{"formula": "delafossite PtCoO₂(0001) contact to trigonal SiO₂(011̄1)", "xc": "r²SCAN+rVV10 with HSE06 band edges", "remark": "this method failed a lab check: a barrier's change between two metals on one substrate", "electron Schottky barrier [eV]": 3.51, "hole Schottky barrier [eV]": 4.36}
{"formula": "orthorhombic PtGeSe(010) on top of tetragonal LaCuOS(001)", "xc": "r²SCAN+rVV10", "work of separation [J/m2]": 0.96, "d_min (film–substrate) [angstrom]": 2.33, "interface dipole potential step ΔV [eV]": 0.93}
{"formula": "YRh contact on GaSb(110)", "xc": "r²SCAN with HSE06 band edges", "remark": "this method failed its lab check", "electron Schottky barrier [eV]": 0.19, "hole Schottky barrier [eV]": 0.35}
{"formula": "film of Mg₀.₅Si₀.₅O₁.₂₉N₀.₁₄ on GaN", "xc": "DFT-r2SCAN", "remark": "a learned potential made the glass", "density ρ of the insulating film [g/cm3]": 2.527, "gate dielectric optical permittivity ε_opt": 2.503}
{"formula": "Re(0001) on Sr-ended SrHfO3(010) (orthorhombic perovskite structure)", "xc": "r²SCAN+rVV10", "remark": "this method failed a lab check: a work of adhesion's change between two substrates", "work of separation [J/m2]": 0.99, "work of adhesion (lesser of the work of separation and twice the metal surface energy) [J/m2]": 0.99, "Young's contact angle [°]": 134}
{"formula": "crystalline HfTi–ZrO₂ interface", "xc": "DFT-r2SCAN", "remark": "a learned potential made the glass; this method failed its lab check", "WF_eff [eV]": 3.793}
{"formula": "Ir contact on InGaAs₂(001)", "xc": "DFT-r2SCAN", "specific interfacial energy [J/m2]": 1.10}
{"formula": "rhombohedral KPrS₂(101̄4) on an orthorhombic LaYO₃(001) substrate", "xc": "r²SCAN+rVV10 with HSE06 band edges", "remark": "4f levels left out", "band offset VBM(KPrS₂) − VBM(LaYO₃) [eV]": 0.60, "band offset CBM(KPrS₂) − CBM(LaYO₃) [eV]": -2.68}